Within HSE06 ΔSCF on r2SCAN+rVV10 geometries, a Si atom (in SiH3; bonded to 3 H, and to O of the surface) of reacted SiH4 (split into SiH3 (on Hf and O) and H (on Hf)) on bare, unpassivated (001) surface of the monoclinic polymorph of HfO₂ (coverage = 0.95/nm2) (remark: not checked against measurements; the surface is metastable, as it has a lower form; other products may be lower) is found to have a core-level Si 2p3/2 binding-energy shift (relative to Si bonded to 4 H in gaseous SiH4) of 0.52 eV.
An O atom (bonded to 2 In and 1 Ga; 3.81 Å from the defect) at an O vacancy holding one H (charge +1; as H on metal; the missing O was bonded to 1 In, 1 Ga and 1 Zn; nearest metals Ga at 1.5 Å, Zn at 2.4 Å, In at 3.3 Å, Zn at 3.4 Å and Zn at 3.4 Å) in underdense amorphous InGaZnO₄ of density 5.24 g/cm³ was studied in LAK on r2SCAN geometries (remark: such values missed their lab check; a learned potential made the glass), where its quadrupole coupling C_Q of ¹⁷O equals 5.08 MHz.